Computed values

MgPbSn2Te4 (space group Imma), Imma order with 62% unlike pairs / LDA (remark: doubtful: it includes the strain energy of another functional's geometry) / ΔE vs. P2/m order 0.962 meV atom⁻¹
PtZrS4 (space group C2/m, monoclinic) / LDA (remark: doubtful: it includes the strain energy of another functional's geometry) / ΔE vs. P2/m order -21.37 meV atom⁻¹
InSbSe4 (space group P2/c, monoclinic) / MACE-MPA-0 (machine-learned potential) (remark: doubtful: it includes the strain energy of another functional's geometry) / ΔE vs. P2/m order -6.446 meV atom⁻¹
ordered Au2Sn0.5Ge0.5Sb (space group Imma, orthorhombic), Imma order with 62% unlike pairs / mBEEF (remark: doubtful: it includes the strain energy of another functional's geometry) / ΔE vs. P2/m order 0.840 meV atom⁻¹
La4GePTe2 (space group Imma, orthorhombic), Imma order with 46% unlike pairs / MACE-MPA-0 (machine-learned potential) / ΔE vs. P2/m order 3.648 meV atom⁻¹
PtV2Nb2 (space group Pm, monoclinic), Pm order with 52% unlike pairs / LDA (remark: doubtful: it includes the strain energy of another functional's geometry) / ΔE vs. P2/m order -14.06 meV atom⁻¹
TiZrHfN3 (space group P21/m, monoclinic) / LAK (remark: doubtful: it includes the strain energy of another functional's geometry) / ΔE vs. P2/m order -6.554 meV atom⁻¹
ordered GaSe0.5S0.5 (space group R3m, rhombohedral), R3m order with 33% unlike pairs / MS-B86bl (remark: doubtful: it includes the strain energy of another functional's geometry) / ΔE vs. P2/m order 4.960 meV atom⁻¹
ScY2LaP4 (space group Cmmm, orthorhombic) / PBEsol / ΔE vs. P2/m order -33.40 meV atom⁻¹
ZrHfB (space group P21/m, monoclinic), P21/m order with 54% unlike pairs / PET-OMAD-S (machine-learned potential) / ΔE vs. P2/m order 0.647 meV atom⁻¹
SrCd2YTe4 (space group Cmmm) / MACE-MPA-0 (machine-learned potential) / ΔE vs. P2/m order -47.36 meV atom⁻¹
Sn2CdPbSe4 (space group P-1, triclinic) / HSE06 (remark: doubtful: it includes the strain energy of another functional's geometry) / ΔE vs. P2/m order -9.372 meV atom⁻¹
Ca2LaInS4 (space group Imma), Imma order with 62% unlike pairs / vdW-DF-C09 (remark: doubtful: it includes the strain energy of another functional's geometry) / ΔE vs. P2/m order 8.310 meV atom⁻¹
K2CaTiSe4 (space group P-1), P-1 order / HSE06 (remark: doubtful: it includes the strain energy of another functional's geometry) / ΔE vs. P2/m order -29.95 meV atom⁻¹
Co2Lu2Y2Mg3 (space group Pm, monoclinic) / HSE06 (remark: doubtful: it includes the strain energy of another functional's geometry) / ΔE vs. P2/m order -3.527 meV atom⁻¹
Pt2SnZrSe8 (space group Pm, monoclinic) / PBE0 (remark: doubtful: it includes the strain energy of another functional's geometry) / ΔE vs. P2/m order -25.60 meV atom⁻¹
Sc3AlN4 (space group R-3m) / SevenNet-0 (machine-learned potential) / ΔE vs. P2/m order -24.87 meV atom⁻¹
HgSn2PbSe4 (space group Imma, orthorhombic), Imma order with 46% unlike pairs / r2SCAN / ΔE vs. P2/m order -0.052 meV atom⁻¹
MgCdScN (space group Pm), Pm order with 33% unlike pairs / AM05 (remark: doubtful: it includes the strain energy of another functional's geometry) / ΔE vs. P2/m order -13.02 meV atom⁻¹
ordered CdHf0.5Zr0.5N2 (space group Imma, orthorhombic), Imma order with 46% unlike pairs / HISS+SOC (remark: doubtful: it includes the strain energy of another functional's geometry) / ΔE vs. P2/m order 5.960 meV atom⁻¹
Sc4AsTeSeS (space group Imma), Imma order with 100% unlike pairs / SCAN (remark: doubtful: it includes the strain energy of another functional's geometry) / ΔE vs. P2/m order 6.687 meV atom⁻¹
SrCaPb2Te4 (space group Cmmm) / HSE06 / ΔE vs. P2/m order -26.93 meV atom⁻¹
Cr2TaNbC4 (space group Imma), Imma order with 62% unlike pairs / LDA (remark: not the ground state; doubtful: it includes the strain energy of another functional's geometry) / ΔE vs. P2/m order 43.70 meV atom⁻¹
Sn2PbCaTe4 (space group Imma, orthorhombic), Imma order with 46% unlike pairs / r2SCAN / ΔE vs. P2/m order 0.020 meV atom⁻¹
ordered Hf0.5Ti0.5Te2 (space group P-1, triclinic) / OFR2 (remark: doubtful: it includes the strain energy of another functional's geometry) / ΔE vs. P2/m order -1.014 meV atom⁻¹
Y2LaCaTe4 (space group Imma, orthorhombic), Imma order with 46% unlike pairs / PET-OMat-S (machine-learned potential) / ΔE vs. P2/m order 0.099 meV atom⁻¹